Computed values

[r²SCAN+rVV10] 3-layer MoS2 with AbA BcB AbA stacking, stacking listed bottom to top, anions in uppercase: spacing between the facing atomic planes of layers 1 and 2 (from the bottom) = 3.102 Å, spacing between the facing atomic planes of layers 2 and 3 (from the bottom) = 3.102 Å
[LDA] 5-layer stack of BN in Ab Bc Ca Ac Ca stacking, stacking listed bottom to top, anions in uppercase (remark: not checked against measurements): spacing between the facing atomic planes of layers 1 and 2 (from the bottom) = 3.228 Å, spacing between the facing atomic planes of layers 2 and 3 (from the bottom) = 3.234 Å, spacing between the facing atomic planes of layers 3 and 4 (from the bottom) = 3.253 Å, spacing between the facing atomic planes of layers 4 and 5 (from the bottom) = 3.247 Å
[r²SCAN+rVV10] 5-layer stack of WSe2 in AbA BcB CbC BaB AbA stacking, stacking listed bottom to top, anions in uppercase: spacing between the facing atomic planes of layers 1 and 2 (from the bottom) = 3.280 Å, spacing between the facing atomic planes of layers 2 and 3 (from the bottom) = 3.259 Å, spacing between the facing atomic planes of layers 3 and 4 (from the bottom) = 3.273 Å, spacing between the facing atomic planes of layers 4 and 5 (from the bottom) = 3.266 Å
[optB86b-vdW] a stack of MoS2, WS2 and WS2 (bottom to top) in AbA BaB AcA stacking, sites lettered from the bottom, anions in capitals, strained to a common lattice (remark: not checked against measurements): spacing between the facing atomic planes of layers 1 and 2 (from the bottom) = 3.068 Å, spacing between the facing atomic planes of layers 2 and 3 (from the bottom) = 3.070 Å
[r²SCAN+rVV10] 5-layer stack of WS2 in AbA CaC AcA CaC AcA stacking, stacking listed bottom to top, anions in uppercase: spacing between the facing atomic planes of layers 1 and 2 (from the bottom) = 3.126 Å, spacing between the facing atomic planes of layers 2 and 3 (from the bottom) = 3.124 Å, spacing between the facing atomic planes of layers 3 and 4 (from the bottom) = 3.124 Å, spacing between the facing atomic planes of layers 4 and 5 (from the bottom) = 3.133 Å